DFT results

* MoO2 in R3m: r2SCAN+U+rVV10 nearest-neighbour bond length d(Mo–O) 2.02 angstrom
* Ag3SbTe4 in C2/m: r2SCAN+rVV10 nearest-neighbour bond length d(Ag–Te) 2.79 angstrom, nearest-neighbour bond length d(Sb–Te) 3.01 angstrom
* Ag2SnSeS2 in Cmc2_1: r2SCAN+rVV10 nearest-neighbour bond length d(Sn–S) 2.38 angstrom, nearest-neighbour bond length d(Ag–S) 2.51 angstrom, nearest-neighbour bond length d(Sn–Se) 2.60 angstrom
* Ag2GeO3 in P2_12_12_1: r2SCAN meta-GGA nearest-neighbour bond length d(Ge–O) 1.73 angstrom, nearest-neighbour bond length d(Ag–O) 2.14 angstrom
* Ba2YGaTe5 in Cmc2_1: r2SCAN+rVV10 nearest-neighbour bond length d(Ga–Te) 2.58 angstrom, nearest-neighbour bond length d(Y–Te) 2.99 angstrom, nearest-neighbour bond length d(Ba–Te) 3.42 angstrom
* LaAsS in Pnma: r2SCAN meta-GGA As–As nearest-neighbor distance 2.56 angstrom, nearest-neighbour bond length d(La–S) 2.93 angstrom
* CaNi2P2 in I4/mmm: r2SCAN meta-GGA nearest-neighbour bond length d(Ni–P) 2.27 angstrom, nearest-neighbour bond length d(Ca–P) 2.99 angstrom
* CoCrCl6 in C2: r2SCAN+U+rVV10 nearest-neighbour bond length d(Co–Cl) 2.26 angstrom, nearest-neighbour bond length d(Cr–Cl) 2.34 angstrom
* Nb2PtSe6 in C2/m: r2SCAN+rVV10 nearest-neighbour bond length d(Pt–Se) 2.45 angstrom, nearest-neighbour bond length d(Nb–Se) 2.61 angstrom
* C10H8CdN2O4S in P-42_1m: r2SCAN+rVV10 nearest-neighbour bond length d(H–C) 1.08 angstrom, nearest-neighbour bond length d(N–C) 1.34 angstrom, C–C nearest-neighbor distance 1.38 angstrom, nearest-neighbour bond length d(O–S) 1.48 angstrom, nearest-neighbour bond length d(Cd–O) 2.28 angstrom
* Ti4N5 in I4/m: r2SCAN meta-GGA nearest-neighbour bond length d(Ti–N) 2.03 angstrom
* LaSnO in P4/nmm: r2SCAN meta-GGA nearest-neighbour bond length d(La–O) 2.37 angstrom, Sn–Sn nearest-neighbor distance 3.12 angstrom
* NiCoS4 in C2/m: r2SCAN+rVV10 nearest-neighbour bond length d(Co–S) 2.22 angstrom, nearest-neighbour bond length d(Ni–S) 2.25 angstrom
* Cu2MgSnSe4 in I-4: r2SCAN meta-GGA nearest-neighbour bond length d(Cu–Se) 2.42 angstrom, nearest-neighbour bond length d(Mg–Se) 2.57 angstrom, nearest-neighbour bond length d(Sn–Se) 2.58 angstrom
* MnTc2O8 in C2/m: r2SCAN+rVV10 nearest-neighbour bond length d(Tc–O) 1.69 angstrom, nearest-neighbour bond length d(Mn–O) 2.07 angstrom
* ordered In0.5Al0.5As in R3m: r2SCAN+rVV10 nearest-neighbour bond length d(Al–As) 2.44 angstrom, nearest-neighbour bond length d(In–As) 2.59 angstrom
* SrRuP in P4/nmm: r2SCAN+rVV10 nearest-neighbour bond length d(Ru–P) 2.33 angstrom, nearest-neighbour bond length d(Sr–P) 3.20 angstrom
* double perovskite Y2NiMnO6: r2SCAN+U nearest-neighbour bond length d(Mn–O) 1.90 angstrom, nearest-neighbour bond length d(Ni–O) 2.03 angstrom, nearest-neighbour bond length d(Y–O) 2.24 angstrom
* La2Nd2H in P4/mmm: r2SCAN+rVV10 nearest-neighbour bond length d(Nd–H) 2.59 angstrom, nearest-neighbour bond length d(La–H) 2.62 angstrom, nearest-neighbour bond length d(La–Nd) 3.69 angstrom
* LiAl(NH2)4 in P2_1/c: r2SCAN+rVV10 nearest-neighbour bond length d(N–H) 1.01 angstrom, nearest-neighbour bond length d(Al–N) 1.86 angstrom, nearest-neighbour bond length d(Li–N) 2.05 angstrom
* ZrV2O6 in Cm: r2SCAN+U nearest-neighbour bond length d(V–O) 1.76 angstrom, nearest-neighbour bond length d(Zr–O) 2.09 angstrom
* Rb3Sb2I6Br3 in P-3m1: r2SCAN+rVV10 nearest-neighbour bond length d(Sb–I) 2.86 angstrom, nearest-neighbour bond length d(Sb–Br) 2.95 angstrom, nearest-neighbour bond length d(Rb–Br) 3.82 angstrom, nearest-neighbour bond length d(Rb–I) 4.05 angstrom
* BiMnSnO6 in P4_2nm: r2SCAN meta-GGA nearest-neighbour bond length d(Mn–O) 1.88 angstrom, nearest-neighbour bond length d(Sn–O) 2.06 angstrom, nearest-neighbour bond length d(Bi–O) 2.18 angstrom
* Ti5TaC4 in C2/m: r2SCAN meta-GGA nearest-neighbour bond length d(Ti–C) 2.10 angstrom, nearest-neighbour bond length d(Ta–C) 2.20 angstrom
* GdV2O4 in C2: r2SCAN+U nearest-neighbour bond length d(V–O) 2.04 angstrom, nearest-neighbour bond length d(Gd–O) 2.24 angstrom
* RuIrO4 in I4_1md: r2SCAN meta-GGA nearest-neighbour bond length d(Ir–O) 1.95 angstrom, nearest-neighbour bond length d(Ru–O) 1.95 angstrom
* double perovskite Ca2CoTeO6: r2SCAN+U nearest-neighbour bond length d(Te–O) 1.93 angstrom, nearest-neighbour bond length d(Co–O) 2.09 angstrom, nearest-neighbour bond length d(Ca–O) 2.33 angstrom
* tetradymite Bi2Te2S: r2SCAN+rVV10 nearest-neighbour bond length d(Bi–S) 3.01 angstrom, nearest-neighbour bond length d(Bi–Te) 3.03 angstrom
* Ruddlesden–Popper Sr4Cr3O10: r2SCAN+U nearest-neighbour bond length d(Cr–O) 1.87 angstrom, nearest-neighbour bond length d(Sr–O) 2.52 angstrom
* HfHTeCl in R3m: r2SCAN+rVV10 nearest-neighbour bond length d(Hf–H) 2.08 angstrom, nearest-neighbour bond length d(H–Cl) 2.69 angstrom, nearest-neighbour bond length d(Hf–Te) 2.86 angstrom
* Sr3CaH4Br4 in P4mm: r2SCAN+rVV10 nearest-neighbour bond length d(Ca–H) 2.41 angstrom, nearest-neighbour bond length d(Sr–H) 2.48 angstrom, nearest-neighbour bond length d(Ca–Br) 3.13 angstrom, nearest-neighbour bond length d(Sr–Br) 3.16 angstrom
* BaLa2Te4 in Pnma: r2SCAN+rVV10 nearest-neighbour bond length d(La–Te) 3.14 angstrom, nearest-neighbour bond length d(Ba–Te) 3.50 angstrom